DFT results

r2SCAN run on monoclinic Ca2V2O7 (calcium pyrovanadate) (space group No. 12) finished: compression modulus = 79 GPa
r2SCAN run on scheelite-type europium(II) tungstate finished: atomic volume = 14.2 A^3/atom
r²SCAN+rVV10 run on ilmenite-type lithium metaarsenate (space group No. 148) finished: rigidity modulus = 58 GPa, Young's modulus = 148 GPa
r2SCAN run on monoclinic Ba3Fe3O7 (space group No. 15) finished: formation energy = -2.23 eV atom⁻¹
r2SCAN run on tetragonal Os2SiB2 (space group No. 139) finished: energy relative to competing phases = -28 meV/atom, N(E_F) = 0.11 per eV per atom
PBE run on β-KSbP2Se6 finished: net magnetic moment μ = 0.00 μB per atom
r²SCAN+U run on tetragonal Tl2V2Cl5F (space group No. 123) finished: site magnetic moment (max.) = 2.18 μB, μ_0M = 0.00 T, ferromagnetic stabilization energy relative to the lowest competing magnetic order = -38 meV per magnetic atom
r2SCAN run on ZrTi2O (space group Cmmm) finished: ρ_calc = 5.69 g/cm3, energy relative to competing phases = -33 meV/atom, cohesive energy of the solid = 6.03 eV atom⁻¹, N(E_F) = 0.57 per eV per atom
r2SCAN run on C14 SrMg2 (space group P63/mmc) finished: net magnetic moment μ = 0.00 μB per atom
r2SCAN run on Ca3OsH6 (space group Cmc21) finished: atomic volume = 14.1 A^3/atom
r2SCAN run on hexagonal Cr2BeB6 (space group No. 191) finished: site magnetic moment (max.) = 1.86 μB, μ_0M = 0.64 T, magnitude of the spin polarisation of the Fermi-level density of states = 6 %, ferromagnetic stabilization energy relative to the lowest competing magnetic order = 19 meV per magnetic atom
r2SCAN run on tetragonal Ba2CuIrO6 (space group No. 139) finished: atomic volume = 13.3 A^3/atom